DFT results

PBEsol predicts that Ta5GaSn2 in I4/mcm has a crystal density of 14.13 g/cm^3, an E_compound − E_competing phases of 13 meV per atom and a density of states at the Fermi level of 0.58 per eV per atom.
r2SCAN predicts that Ir₇MoN₁₆ in P1 has a crystal density of 12.45 g/cm^3, an E_compound − E_competing phases of 368 meV per atom and a cohesion energy of 5.21 eV/atom.
optB88-vdW predicts that Ge3Te4 in R-3m has a crystal density of 6.11 g/cm^3, an E_compound − E_competing phases of 39 meV per atom and a density of states at the Fermi level of 0.69 per eV per atom.
r2SCAN predicts that fluorite-type PtSn₂ in Fm-3m has a crystal density of 10.54 g/cm^3, an E_compound − E_competing phases of -13 meV per atom, a cohesion energy of 4.47 eV/atom and a density of states at the Fermi level of 0.30 per eV per atom.
r2SCAN gives GdTaGe in P4/nmm a crystal density of 10.62 g/cm^3, an E_compound − E_competing phases of -32 meV per atom, a cohesion energy of 5.97 eV/atom and a density of states at the Fermi level of 0.24 per eV per atom.
r2SCAN gives KTb₂CuS₄ in Cmcm a crystal density of 4.98 g/cm^3 and an E_compound − E_competing phases of -25 meV per atom.
r2SCAN gives Ba₂La₂O₅ in Pbam a crystal density of 5.76 g/cm^3, an E_compound − E_competing phases of 58 meV per atom and a cohesion energy of 6.13 eV/atom.
r2SCAN predicts that LiNi₄Zn₃ in Pmmm has a crystal density of 8.01 g/cm^3, an E_compound − E_competing phases of 26 meV per atom, a cohesion energy of 3.24 eV/atom and a density of states at the Fermi level of 0.29 per eV per atom.
r2SCAN+rVV10 predicts that KLa₂Se₃ in P-3m1 has a crystal density of 5.04 g/cm^3, an E_compound − E_competing phases of 16 meV per atom, a cohesion energy of 5.05 eV/atom and a density of states at the Fermi level of 0.31 per eV per atom.
r2SCAN gives MnPd₅ in P-62m a crystal density of 10.83 g/cm^3, an E_compound − E_competing phases of 30 meV per atom, a cohesion energy of 4.18 eV/atom and a density of states at the Fermi level of 0.76 per eV per atom.
r2SCAN predicts that half-Heusler YAuSn in F-43m has a crystal density of 8.95 g/cm^3, an E_compound − E_competing phases of -176 meV per atom and a cohesion energy of 4.56 eV/atom.
r2SCAN predicts that iron mononitride in F-43m has a crystal density of 5.31 g/cm^3, an E_compound − E_competing phases of -114 meV per atom and a cohesion energy of 4.88 eV/atom.
r2SCAN+rVV10 predicts that BaPt in P63/mmc has a crystal density of 9.22 g/cm^3, an E_compound − E_competing phases of -32 meV per atom, a cohesion energy of 5.00 eV/atom and a density of states at the Fermi level of 0.24 per eV per atom.
r2SCANh predicts that Cu16Cd7Si9Se24S8 in Cm (no spin) has a crystal density of 5.10 g/cm^3.
r2SCAN predicts that ThFe₂Si₂ in I4/mmm has a crystal density of 8.08 g/cm^3, an E_compound − E_competing phases of -40 meV per atom, a cohesion energy of 5.46 eV/atom and a density of states at the Fermi level of 0.48 per eV per atom.
r2SCAN+rVV10 predicts that Zr₄BN₂ in C2/m has a crystal density of 6.51 g/cm^3, an E_compound − E_competing phases of 67 meV per atom, a cohesion energy of 7.07 eV/atom and a density of states at the Fermi level of 0.33 per eV per atom.
r2SCAN predicts that LaCeNiPt in Amm2 has a crystal density of 9.41 g/cm^3, an E_compound − E_competing phases of 93 meV per atom, a cohesion energy of 5.30 eV/atom and a density of states at the Fermi level of 1.36 per eV per atom.
r2SCAN+rVV10 predicts that TiNbTc₂ in Fm-3m has a crystal density of 9.15 g/cm^3, an E_compound − E_competing phases of -9 meV per atom, a cohesion energy of 6.76 eV/atom and a density of states at the Fermi level of 0.77 per eV per atom.
r2SCAN gives MnFeGa in Pnma a crystal density of 7.57 g/cm^3, an E_compound − E_competing phases of 13 meV per atom, a cohesion energy of 3.74 eV/atom and a density of states at the Fermi level of 0.40 per eV per atom.
r2SCAN predicts that Cr₄Re in I4/m has a crystal density of 10.17 g/cm^3, an E_compound − E_competing phases of 73 meV per atom, a cohesion energy of 4.23 eV/atom and a density of states at the Fermi level of 0.51 per eV per atom.
r2SCAN predicts that LuSc₃Mn₄Si₄ in Pm has a crystal density of 5.26 g/cm^3, an E_compound − E_competing phases of 2 meV per atom, a cohesion energy of 4.67 eV/atom and a density of states at the Fermi level of 0.61 per eV per atom.
r2SCAN gives CaY₅In₃ in P6₃/mcm a crystal density of 5.34 g/cm^3, an E_compound − E_competing phases of -1 meV per atom, a cohesion energy of 3.82 eV/atom and a density of states at the Fermi level of 0.39 per eV per atom.
r2SCAN+rVV10 predicts that AgMg2InTe4 in I-42m has a crystal density of 4.86 g/cm^3, an E_compound − E_competing phases of 9 meV per atom and a cohesion energy of 3.10 eV/atom.
Measurements on CdSe (P63mc) find a density of 5.74 g/cm³ (300 K) and a cohesive energy of 484 kJ/mol (heats of formation). r2SCAN+rVV10 gives CdSe in P3221 a crystal density of 6.57 g/cm^3, an E_compound − E_competing phases of 61 meV per atom and a cohesion energy of 2.68 eV/atom.